CaPtO₃ (#194) by PBEsol -> ΔHf -1.45 eV atom⁻¹
Ga₃AlN₂As₂ (#6) by LDA (remark: doubtful: it includes the strain energy of another functional's geometry) -> ΔHf -0.39 eV atom⁻¹
Mn₃Pt (#115) by BEEF-vdW (remark: doubtful: it includes the strain energy of another functional's geometry) -> ΔHf -0.17 eV atom⁻¹
HfZr2TaSe8 (P2/m) by r²SCAN+rVV10 (remark: doubtful: it includes the strain energy of another functional's geometry) -> ΔHf -1.38 eV atom⁻¹
C₂H₆Zn (#14) by rVV10 -> ΔHf -0.10 eV atom⁻¹
V2Mn2FeAl (Cmcm) by PBEsol -> ΔHf -0.13 eV atom⁻¹
Co₃Ga₂B₂ (#65) by RPA@r²SCAN (remark: doubtful: it includes the strain energy of another functional's geometry) -> ΔHf -0.12 eV atom⁻¹
BaCaMg₄Bi₄ (#67) by HSE06 -> ΔHf -0.63 eV atom⁻¹
NbTaC2 (P3m1) by r²SCAN -> ΔHf -0.20 eV atom⁻¹
PAt₃ (#148) by HSE06+D3(BJ) -> ΔHf -0.24 eV atom⁻¹
BaAg₂GeSSe₃ (#8) by MACE-MPA-0 (machine-learned potential) -> ΔHf -0.73 eV atom⁻¹
Sb2Te3 (Fdd2) by MS0 (remark: doubtful: it includes the strain energy of another functional's geometry) -> ΔHf -0.02 eV atom⁻¹; vs measured: Sb2Te3 (rhombohedral, R-3m): formation enthalpy = -56.5 kJ/mol (298 K)
Zr₄As₃O (#65) by HSE06 (remark: doubtful: it includes the strain energy of another functional's geometry) -> ΔHf -1.39 eV atom⁻¹
InGa5P3As3 (Pmm2) by SevenNet-0 (machine-learned potential) -> ΔHf -0.35 eV atom⁻¹
LiAg2TlSe2 (P-3m1) by PET-OMat-S (machine-learned potential) -> ΔHf -0.42 eV atom⁻¹
CsGeI₂Br (#47) by PET-MAD-S 1.6 (machine-learned potential) -> ΔHf -1.11 eV atom⁻¹